formula & space group & method & result \\
\hline
tetragonal Cs3SbO(111) slab & #115 & r2SCAN+rVV10 & specific surface energy 0.21 J/m² \\
rhombohedral magnesium dodecahydro-closo-dodecaborate & #146 & r2SCAN & average volume per atom 8.9 Å3/atom \\